Computed values

TlCuSe (space group P4/nmm) by HSE06 hybrid DFT => calculated E$_{g}$ (monolayer) 1.37 eV
BaSb2O4 (space group C2/m) by HSE06 hybrid DFT => calculated E$_{g}$ (monolayer) 4.51 eV
S$_{4}$SnZr (space group Pmn2$_{1}$) by HSE06 hybrid DFT => calculated E$_{g}$ (monolayer) 1.16 eV
BiBr$_{4}$Li (space group C2/m) by HSE06 hybrid DFT => calculated E$_{g}$ (monolayer) 3.31 eV
C2H9BKN (space group P21/c) by HSE06 hybrid DFT => calculated E$_{g}$ (monolayer) 4.65 eV
CuBr (copper monobromide) (space group P4/nmm) by HSE06 hybrid DFT => calculated E$_{g}$ (monolayer) 3.21 eV
In2BrCl (space group Amm2) by HSE06 hybrid DFT => calculated E$_{g}$ (monolayer) 3.18 eV
VF4 (space group P21/c) by HSE06 hybrid DFT => calculated E$_{g}$ (monolayer) 4.11 eV
VS2 (space group Fmm2) by r²SCAN+rVV10 => calculated E$_{g}$ (monolayer) 0.48 eV, calculated smallest monolayer direct gap within a single spin channel 0.79 eV
YGaTe3 (space group Ama2) by HSE06 hybrid DFT => calculated E$_{g}$ (monolayer) 1.22 eV
GeMnSe$_{3}$ (space group P2$_{1}$/m) by r²SCAN+rVV10 => calculated E$_{g}$ (monolayer) 0.00 eV
TeO$_{2}$ (tellurium(IV) oxide) (space group Pbca) by HSE06 hybrid DFT => calculated E$_{g}$ (monolayer) 3.79 eV